First-principles data

Within transition-state theory on r²SCAN+rVV10, the reaction Hf(NMe2)4 → C8H23HfN4* + H* (by C-H scission, on the surface's metal atoms; Hf(NMe2)4 = tetrakis(dimethylamido)hafnium) at a full inhibitor layer of aniline (bound by aniline → C6H6N* + ½ H2; 3.5 per nm²), less one molecule per cell, on (110)-oriented W with a (2×1) superstructure of O in threefold hollows (one O per two surface W atoms) (in-plane cell area 1.70 nm², pressure of the gas 10 Pa) (remark: not checked against measurements; a product has no bond to the surface, and might desorb; with estimated vibrations) is found to have a common logarithm of the rate coefficient for the reverse process (per second) at 250 °C of 11.3. The reaction [C4H9S]* + InMe3 → Me* + [C4H9S]InMe2 (InMe3 = trimethylindium) at a full inhibitor layer of butanethiol (bound by BuSH → C4H9S* + ½ H2; 5.6 per nm²) on clean TiN(100) (in-plane cell area 1.78 nm², pressure of the gas 10 Pa) was studied in transition-state theory on rev-vdW-DF2//r²SCAN+rVV10 (remark: not checked against measurements; from a constrained structure, not a true saddle; in the adsorbed product the ligand only bridges to the surface; other bonds change too; the constraint may raise the top; the reference layer relaxed to a lower form; with estimated vibrations), where its common logarithm of the rate coefficient for the reverse process (per second) at 250 °C equals 8.3.